Computed values

amorphous In-Zn oxide (In:Zn = 2:1), O atom (bonded to 2 In and 2 Zn; 2.72 Å from the defect) at an O vacancy holding two H (charge +2; as one H on metal and a hydroxyl; the missing O was bonded to 4 In; nearest metals In at 1.9 Å, In at 2.4 Å, In at 2.5 Å, In at 2.9 Å and Zn at 3.5 Å)
functional: LAK on r2SCAN geometries
remark: such values missed their lab check; a learned potential made the glass
¹⁷O C_Q: 3.76 MHz